First-principles data

MnFeF4 (Cmmm) was studied in MACE-MPA-0 (machine-learned potential) (remark: without LO-TO splitting), where its highest phonon wavenumber at q = 0 (without LO–TO splitting) equals 394 1/cm.

tetragonal YFe2B2 (I4/mmm) (-1.5% equibiaxial strain in (100)) was studied in MACE-MPA-0 (machine-learned potential), where its volume per atom equals 12.2 Å³ per atom.

rhombohedral GaAlSb2 (R3m) (under uniaxial strain of -2.25% in the [0001] direction) was studied in DFT (LDA), where its calculated band gap equals 0.16 eV.

Within SevenNet-0+D3(BJ) (machine-learned potential), cubic Ga3AlN4 (P-43m) (uniaxial [111] strain of +1%, laterally clamped) is found to have a strain energy of 1.302 meV/atom and a uniaxial stress (tension positive) of 3.688 GPa.

Ta2NbCN2 (P3m1) was studied in PET-OMAD-S (machine-learned potential), where its elastic modulus C44 equals 161.7 GPa, its Poisson's ratio (Voigt–Reuss–Hill average) equals 0.250, its longitudinal sound velocity vl (polycrystalline) equals 6.497 km/s, its speed of sound (shear waves, polycrystal) equals 3.753 km/s and its Debye temperature from elastic constants equals 560.1 K.

LaMn2Pt2As6 (C2/c) was studied in DFT (PBE), where its total magnetic moment per atom equals 0.00 Bohr magnetons per atom.

Within DFT (PBEsol), cubic Co3Ni (Pm-3m) is found to have a volume per atom of 10.4 Å³ per atom.

NaCl-type barium telluride was studied in DFT (PBE), where its Poisson's ratio (Voigt–Reuss–Hill average) equals 0.258, its longitudinal sound velocity vl (polycrystalline) equals 3.190 km/s, its speed of sound (shear waves, polycrystal) equals 1.821 km/s and its Debye temperature from elastic constants equals 170.6 K.